According to RPBE-D3//r2SCAN+rVV10, NO on fluorinated β-phase Ga2O3(010) with terminal and bridging F densities of 2.9 and 8.7 nm⁻² (molecular adsorbate, areal density 0.73 nm⁻²) (remark: not checked against measurements; the surface is metastable, as it has a lower form) has an adsorption energy (negative if bound) of -0.50 eV.
At the r2SCAN+rVV10 level, the reaction Se-Se + HF → Se-F + H-Se of one molecule with one Se-Se bond in As2Se3 (amorphous) (d(Se–Se) = 2.37 Å for a single typical bond, attacked Se: 1 Se, 1 As, leaving Se: 1 Se, 1 As, 90° to the bond) (remark: a learned potential made the glass; other bonds change too) shows a zero-point correction to the transition-state energy (relative to the free gas and the empty glass) of -0.06 eV.